Simulation summary

Crystal  System  Method  Remark  Result
CH2CHCCH2 adsorbed on Rh(211)  -  rev-vdW-DF2  this method missed its lab check  formation energy relative to CH4(g) and H2(g) 2.92 eV
amorphous InGaZnO4 of low density (5.24 g/cm³)  Zn atom (neighbours O at 1.97, 2.02, 2.04 and 2.09 Å; H at 1.74 Å; nearest metal In at 2.99 Å; 1.74 Å from the defect) at interstitial H (charge 0; as H on metal; nearest metals Zn at 1.7 Å, Zn at 2.3 Å, Zn at 2.9 Å, Ga at 3.1 Å and In at 3.4 Å)  r2SCAN  a learned potential made the glass; the isotropic part lacks core polarization; this form is never the stable one in HSE06  isotropic value of the ⁶⁷Zn hyperfine A tensor -4.3 MHz; principal ⁶⁷Zn hyperfine coupling constant of smallest magnitude -9.1 MHz; ⁶⁷Zn hyperfine coupling A_yy (intermediate-magnitude principal value) 17.0 MHz; ⁶⁷Zn HFC tensor principal value of greatest magnitude -20.8 MHz
substitutional fluorine impurity (F_O) in amorphous In-Ga-Zn-O of composition In:Ga:Zn = 4:2:3  in place of an O atom that was bonded to two Ga (1.89, 1.92 Å) and two In (2.29, 2.30 Å)  HSE06  a learned potential made the glass; not checked against measurements; one site in one model  (+/−) defect level below the bottom of the conduction band -1.06 eV
tungsten replacing one silicon atom 2.3 Å beneath the tetragonal MoSi2(110) surface terminated by molybdenum and silicon  -  BEEF-vdW on rescaled rev-vdW-DF2 geometries  the same calculation in rev-vdW-DF2 missed its lab check on pure metals  substitution energy E_sub (W on the Si site, elemental solid reference states) 2.47 eV; ΔE_seg (this site minus the equivalent site at 4.5 Å depth) -0.80 eV
Au  diffusion of the Ag_Au-V_Au complex, path: the lowest for long-range travel  RPBE  a rival form or path lies close; the same calculation in PBEsol missed its lab check  lowest principal component of the activation elastic dipole tensor, transition state minus the orientation average of the ground state (positive if the crystal expands) 0.5 eV; ΔP_2 (ΔP_1 ≤ ΔP_2 ≤ ΔP_3), principal values of the saddle-point elastic dipole minus the orientation-averaged ground-state dipole, positive = expansive 1.9 eV; largest principal value of the saddle-point elastic dipole tensor relative to the orientationally averaged ground-state dipole tensor (positive for lattice expansion) 5.2 eV
bare Cu(111)  C atom (bonded to O and 2 C, and to Cu of the surface; C-O 1.44 Å, C-C 1.47 to 1.52 Å, C-surface Cu 2.05 Å) of intact adsorbed hexafluoroacetylacetone (enol), coverage 1.14 per nm²  PBEsol ΔSCF on r2SCAN+rVV10 geometries  not checked against measurements  core-level C 1s binding-energy shift (relative to C bonded to O and 2 C in gaseous Hhfac, 1.31, 1.36 and 1.52 Å from its heavy neighbours, after adding the adsorbate-free surface's work function) -3.86 eV
clean W(110)  C atom (in C3H9Si; bonded to 3 H and Si, and to W of the surface; one of 2 alike) of reacted SiHMe3 (split into C3H9Si (on W) and H (on W)), surface coverage 0.88 nm⁻²  r2SCAN on r2SCAN+rVV10 geometries  other products may be lower  ground-state QTAIM charge of C -0.77 e; Bader charge of C with the core hole (hole charge included) -1.41 e; gain in QTAIM electron population of the adsorbate due to the core hole (exaggerates the charge transfer) 0.58
Ru(0001) surface covered by disordered RuO2 with 3.8 OH/nm² (Ru native-oxide model)  reaction Ru(tmm)(CO)3 → C7H5O3Ru* + H* (by C-H scission; Ru(tmm)(CO)3 = tricarbonyl(trimethylenemethane)ruthenium), 1.57 nm² surface unit cell  optB88-vdW//r2SCAN+rVV10  not checked against measurements; its electronic state is in doubt; one patch of a glass that a learned potential made  ΔE_r for forming the adsorbed products from the non-interacting reactants -0.07 eV
the gas-phase dissociation AsHMe2 → AsHMe + CH3  -  CCSD(T)//ωB97X-D3(BJ)  not checked against measurements  bond dissociation energy (BDE) at 0 K 2.68 eV
a 5-atom Al cluster on TiN(111), with a full layer of NH in the places of the next N  lowest form found, unreacted with the surface  PBEsol  the same calculation in r2SCAN+rVV10 missed its lab check; an idealized termination  energy gain per atom on clustering of isolated adatoms (positive if clustering is favorable) -0.33 eV; adatom detachment energy (one atom, final state an isolated adatom) -0.61 eV; formation energy per atom relative to the bulk metal 0.37 eV; mean adsorption energy per atom relative to free atoms (positive = exothermic) 3.44 eV; binding energy relative to separate adsorbed clusters of 3 and 2 atoms (positive if bound) -0.70 eV
one Ru atom on free-standing monolayer 1H-WSe2 with one Se vacancy in the upper face  -  RPBE on r2SCAN+rVV10 geometries  not checked against measurements; from below, a trap on the path costs more to leave; assumes that the spin changes freely  crossing barrier from the upper face to the lower face, with the landed adatom as initial state 3.40 eV; crossing barrier from the lower face to the upper face, with the landed adatom as initial state 1.00 eV
hydroxylated monoclinic HfO2(-111), with 2.3 terminal OH, 2.3 bridging OH and 2.3 H2O per nm²  etch step *Hf + *OH + HCl(g) + H2O(g) → *Hf-Cl + H2O(g) + H2O(g) (HCl turning OH into H2O, with H2O as the proton's relay), 1.31 nm² cell  r2SCAN+rVV10  not checked against measurements  total co-adsorption energy of the two molecules in the initial state, negative for binding -1.42 eV; ΔE_r from isolated reactants to desorbed products -0.42 eV; reaction energy to the adsorbed products, referenced to the separated reactants, excluding desorption -2.05 eV; E_des of both gaseous products 1.63 eV